- TaNb3S8 (space group C2/m): GFN1-xTB (tight binding) frequency of the lowest Γ-point optical mode (negative values denote imaginary frequencies) -41.88 cm⁻¹
- CaIn2GaAl (space group I-4m2): PBEsol frequency of the lowest Γ-point optical mode (negative values denote imaginary frequencies) -50.05 cm⁻¹
- GaAlAsSb (space group Pmc21), +1% biaxial strain in the (100) plane: PBEsol+D3(BJ) frequency of the lowest Γ-point optical mode (negative values denote imaginary frequencies) 43.97 cm⁻¹
- Ca3BSbO3 (space group P63/mmc): MACE-MPA-0+D3(BJ) (machine-learned potential) frequency of the lowest Γ-point optical mode (negative values denote imaginary frequencies) 72.90 cm⁻¹
- Mg2Zn5S7 (space group R3m): MACE-MPA-0 (machine-learned potential) frequency of the lowest Γ-point optical mode (negative values denote imaginary frequencies) 30.71 cm⁻¹
- HfSn3O8 (space group Pm), in the HfTi3O8 lattice: PBEsol frequency of the lowest Γ-point optical mode (negative values denote imaginary frequencies) 50.16 cm⁻¹, average electronic part of the relative permittivity 3.418, polarization-averaged long-wavelength refractive index 1.849
- AlSb (space group P42/mnm): r²SCAN frequency of the lowest Γ-point optical mode (negative values denote imaginary frequencies) 19.34 cm⁻¹, average κ_L at 300 K 19.65 W/mK, lattice thermal conductivity perpendicular to the c axis at 300 K 17.14 W/mK, κ_L,c(300 K) 24.67 W/mK [measured: AlSb (cubic, F-43m): thermal conductivity 0.57 W/(cm K) (300 K); AlSb (zincblende, F-43m): thermal conductivity 0.56 W/(cm K), or 56 W/(m K) (polycrystal, 300 K, large grain), thermal conductivity 0.56 W/(cm K) (300 K)]
- B19 WIr, biaxially strained by +0.75% in the (100) plane: PET-OMat-S (machine-learned potential) frequency of the lowest Γ-point optical mode (negative values denote imaginary frequencies) 83.87 cm⁻¹